HISS run on Ir2RhP3I5Cl (Cm) (remark: doubtful: it includes the strain energy of another functional's geometry) finished: ΔE_mix vs. P31m Rh3P3I5Cl and P31m Ir3P3I5Cl = -2.148 meV/atom
PET-OMat-S (machine-learned potential) run on Nb3ZrC2N2 (P4/mmm) finished: elastic stiffness constant C44 = 129.4 GPa, Voigt-Reuss-Hill Poisson ratio ν_VRH = 0.259, longitudinal wave speed c_L in a polycrystal = 7.944 km/s, transverse wave speed c_T in a polycrystalline solid = 4.530 km/s, Debye temperature from elastic constants = 662.7 K